Computed values

Compound & System & Functional & Remark & Result \\
\hline
α-cristobalite SiO₂(101) surface with 2.4 OSi(CH3)3 and 2.4 OH groups per nm² & O atom (in O4Ru; bonded to Ru, and to C of the surface) of reacted RuO4 (turned into CH3O4Ru (with CH3 from the slab, on Si)), coverage 0.61 per nm² & r2SCAN ΔSCF on r2SCAN+rVV10 geometries & not checked against measurements; one of several forms of this termination; other products may be lower & O 1s BE shift, initial-state part (reference: O bonded to Ru in gas-phase RuO₄) -1.11 eV \\
SiO2 on Si(001) under 1.5% biaxial tension & O atom (bonded to 2 Si at 1.61 to 1.64 Å with an angle of 165°; 1.6 Å from the defect's centre; 0.3 Å into the amorphous SiO2 from the interface) at a Si dangling bond (backed by two Si and one O) (charge 0; spin moment 1 μB; 0.8 Å into the Si from the interface) in a stack & PBEsol ΔSCF on HSE06 geometries & atoms' shifts narrowly missed their lab check; one small model of the interface & O 1s binding-energy shift excluding final-state screening, vs. the same atom with no defect 0.18 eV; final-state contribution to the O 1s core-level shift relative to the same atom without the defect -0.23 eV \\
hydroxylated monoclinic HfO2(-111), with 2.3 terminal OH and 2.3 bridging OH per nm² & O atom (in C9H17HfN2O3; bonded to O and C; one of 2 alike) of the adsorbed product of the step O-Hf(C5H5)(NMe2)2* + O3 → O-Hf(NMe2)2(C5H5O3)* (earlier: HfCp(NMe2)3 binds at O-H and loses NMe2 as HNMe2), coverage 0.76 per nm² & r2SCAN ΔSCF on r2SCAN+rVV10 geometries & its lab check passed, but had no case like this; the product may have lower forms & initial-state contribution to the O 1s core-level shift relative to the substrate peak 2.19 eV \\
hydroxylated α-Al₂O₃(0001) surface with 15.3 bridging OH groups per nm² & O atom (bonded to O of the surface; accepting 2 H bonds from O) of adsorbed atomic O, coverage 0.73 per nm² & r2SCAN ΔSCF on r2SCAN+rVV10 geometries & not checked against measurements & initial-state part of BE(O 1s) − BE(1s of O bonded to 2 H in H₂O gas) -1.46 eV \\
Al₂O₃/Al₀.₂₅Ga₀.₇₅N(0001) & O atom (bonded to 2 Al at 1.70 to 1.73 Å with an angle of 133°; 1.5 Å from the defect's centre; 4.9 Å into the amorphous Al2O3 from the interface at the Ga face (0001) of Al0.25Ga0.75N) at an O vacancy (charge +1; spin moment 1 μB; 4.8 Å into the amorphous Al2O3 from the interface at the Ga face (0001) of Al0.25Ga0.75N) in a stack & PBEsol ΔSCF on HSE06 geometries & atoms' shifts narrowly missed their lab check; one small model of the interface; the glass has partly ordered; atoms move off their sites & initial-state component of the O 1s binding-energy shift, referenced to the average peak position inside the pristine a-Al₂O₃ -0.27 eV; final-state contribution to the O 1s core-level shift relative to the mean line inside defect-free amorphous Al₂O₃ -0.37 eV \\
hydroxyl-terminated hexagonal La₂O₃(0001) with a surface OH density of 10.0 nm⁻² & surface O atom (bonded to 4 La; 2.4 Å below the surface's top heavy atom; one of 5 alike) & r2SCAN ΔSCF on r2SCAN+rVV10 geometries & its lab check passed, but had no case like this; one of several forms of this termination; the surface is metastable, as it has a lower form; the substrate's O line converged slowly & initial-state contribution to the O 1s core-level shift relative to the substrate peak -0.13 eV \\
clean MgO(100) surface & O atom (bonded to H and C) of intact adsorbed acetic acid, coverage 0.71 per nm² & r2SCAN ΔSCF on r2SCAN+rVV10 geometries & at best metastable, as a reacted form is lower & initial-state contribution to the O 1s core-level shift relative to the substrate peak 4.80 eV \\
HfO₂ on Si(110) with an interfacial SiO₂ layer & O atom (bonded to 2 Si at 1.61 to 1.67 Å with an angle of 139°; 3.3 Å from the defect's centre; 0.7 Å into the amorphous SiO2 from the Si/SiO2 interface at the channel's upper face) at a Si dangling bond (backed by three Si, a centre of the Pb family) (charge 0; spin moment 1 μB; 0.8 Å into the Si from the Si/SiO2 interface at the channel's upper face) in a stack & PBEsol ΔSCF on HSE06 geometries & atoms' shifts narrowly missed their lab check; one small model of the interface & initial-state part of the O 1s shift (relative to the mean line inside the amorphous SiO2 on the channel's upper face without the defect) 0.18 eV; final-state (screening) part of the O 1s shift (relative to the mean line inside the amorphous SiO2 on the channel's upper face without the defect) -0.61 eV \\
bare Si(100) in the p(2×2) buckled-dimer reconstruction & O atom (bonded to C, and to Si of the surface; O-C 1.20 Å, O-surface Si 1.95 Å) of intact adsorbed Cr(CO)6, coverage 0.85 per nm² & r2SCAN ΔSCF on r2SCAN+rVV10 geometries & not checked against measurements & O 1s BE shift, initial-state part (reference: O bonded to C in gas-phase Cr(CO)₆) 0.84 eV \\
a-Al₂O₃/a-InGa₃Zn₂O₈ stack & O atom (bonded to 1 Ga at 1.89 Å, 1 Zn at 1.93 Å and 1 W at 1.97 Å; bonded to the added W; 1.9 Å into the amorphous InGa3Zn2O8 from the interface) at W on Ga's site with added H (charge +3; spin moment 1 μB; 2.7 Å into the amorphous InGa3Zn2O8 from the interface) in a stack & PBEsol ΔSCF on HSE06 geometries & atoms' shifts narrowly missed their lab check; one small model of the interface; includes a wider rearrangement of the stack; a lower structure may be missing & O 1s binding-energy shift excluding final-state screening, vs. the same atom with no defect 1.10 eV; final-state contribution to the O 1s core-level shift relative to the same atom without the defect -0.35 eV \\
wurtzite (B4) ZnO with a bare (10-10) surface & O atom (in ClMoO2; bonded to Mo) of the adsorbed product of the step MoO2Cl2 → MoO2Cl* + Cl*, coverage 0.75 per nm² & r2SCAN ΔSCF on r2SCAN+rVV10 geometries & not checked against measurements; the product may have lower forms & O 1s BE shift, initial-state part (reference: O bonded to Mo in gas-phase MoO₂Cl₂) -0.25 eV \\
bare a-InGaZnO₄ & O atom (bonded to C, and to Zn of the surface) of intact adsorbed HCOOH, coverage 0.86 per nm² & r2SCAN ΔSCF on r2SCAN+rVV10 geometries & its lab check passed, but had no case like this; one small patch, and a learned potential made the glass; at best metastable, as a reacted form is lower & initial-state contribution to the O 1s core-level shift relative to the substrate peak 1.46 eV \\
clean TiN(100) surface & O atom (bonded to C; 6.2 Å above the adsorbate-free surface's top heavy atom) of intact adsorbed Mo(CO)6, coverage 0.86 per nm² & r2SCAN ΔSCF on r2SCAN+rVV10 geometries & not checked against measurements & initial-state part of the O 1s shift (relative to O bonded to C in gaseous hexacarbonylmolybdenum, after adding the adsorbate-free surface's work function) -1.43 eV \\